PBE0-D3(BJ)//ωB97X-D3(BJ) run on ion-pair production in the gas phase (e + FeCl(CO)2 → Fe(CO)2⁺ + Cl⁻ + e) (remark: not checked against measurements; a ground state's spin is unsure) finished: thermodynamic threshold energy at 0 K = 7.12 eV
ωB97M-V//ωB97X-D3(BJ) run on gas-phase dissociative ionization e⁻ + GaMe2(OSiH3) → GaMe2⁺ + SiH3O + 2 e⁻ (remark: not checked against measurements) finished: thermodynamic threshold energy at 0 K = 10.76 eV
B2GP-PLYP-D3(BJ)//ωB97X-D3(BJ) run on gas-phase dissociative ionization e⁻ + SiH2(OSiMe3) → SiH2⁺ + OSiMe3 + 2 e⁻ (remark: not checked against measurements) finished: thermodynamic threshold energy at 0 K = 13.55 eV
CCSD(T)//ωB97X-D3(BJ) run on gas-phase electron-impact dissociative ionization ScCl3(OH2) + e⁻ → Cl⁺ + ScCl2(OH2) + 2e⁻ (remark: not checked against measurements) finished: thermodynamic threshold energy at 0 K = 18.28 eV
ωB97M-V//ωB97X-D3(BJ) run on gas-phase electron-impact dissociative ionization NCl2Br + e⁻ → Br⁺ + NCl2 + 2e⁻ (remark: not checked against measurements) finished: thermodynamic threshold energy at 0 K = 12.67 eV
PBE0-D3(BJ)//ωB97X-D3(BJ) run on gas-phase dissociative electron attachment e⁻ + HMe-amd → CH3NHC(CH3)NCH2⁻ + H, parent molecule: N,N'-dimethylacetamidine (remark: not checked against measurements) finished: thermodynamic threshold energy at 0 K = 3.48 eV
ωB97M-V//ωB97X-D3(BJ) run on gas-phase dissociative ionization e⁻ + InHEt2 → InEt2 + H⁺ + 2 e⁻ (remark: not checked against measurements) finished: thermodynamic threshold energy at 0 K = 16.48 eV
r2SCAN-D4//ωB97X-D3(BJ) run on gas-phase dissociative electron attachment e⁻ + FeCpH(CO)2 → FeH(CO)2 + Cp⁻ (remark: not checked against measurements; the double hybrid and the other functionals disagree; a ground state's spin is unsure) finished: thermodynamic threshold energy at 0 K = 2.93 eV
PBE0-D3(BJ)//ωB97X-D3(BJ) run on Br-loss channel forming InHBr⁻ in DEA to gaseous InHBr2 (remark: not checked against measurements) finished: thermodynamic threshold energy at 0 K = 1.20 eV
r2SCAN-D4//ωB97X-D3(BJ) run on gas-phase electron-impact dissociative ionization AlH3(OH2) + e⁻ → H2O⁺ + AlH3 + 2e⁻ (remark: not checked against measurements) finished: thermodynamic threshold energy at 0 K = 13.16 eV
CCSD(T)//ωB97X-D3(BJ) run on gas-phase ion-pair formation e⁻ + Ti(NH2)2(NMe2) → Ti(NH2)(NMe2)⁺ + NH2⁻ + e⁻ (remark: not checked against measurements) finished: thermodynamic threshold energy at 0 K = 9.57 eV
CCSD(T)//ωB97X-D3(BJ) run on Ru⁻ + CO channel in DEA to Ru(CO) in the gas phase (remark: not checked against measurements; an atom's spin-orbit lowering may be too small) finished: thermodynamic threshold energy at 0 K = 0.89 eV
ωB97M-V//ωB97X-D3(BJ) run on gas-phase ion-pair dissociation e⁻ + Ru(O)H2 → RuH2⁺ (rearranged) + O⁻ + e⁻ (remark: not checked against measurements; unsure, as CCSD(T) disagrees) finished: thermodynamic threshold energy at 0 K = 10.68 eV
ωB97M-V//ωB97X-D3(BJ) run on MoI⁺ + Cl + 2e⁻ channel in electron ionization of gaseous MoClI (remark: not checked against measurements) finished: thermodynamic threshold energy at 0 K = 11.69 eV
CCSD(T)//ωB97X-D3(BJ) run on ion-pair production in the gas phase (e + WH2F3 → WH2F2⁺ + F⁻ + e) (remark: not checked against measurements) finished: thermodynamic threshold energy at 0 K = 9.66 eV
ωB97M-V//ωB97X-D3(BJ) run on gas-phase dissociative electron attachment e⁻ + YH(NHMe)2 → YH(NHMe) + NHMe⁻ (remark: not checked against measurements) finished: thermodynamic threshold energy at 0 K = 3.58 eV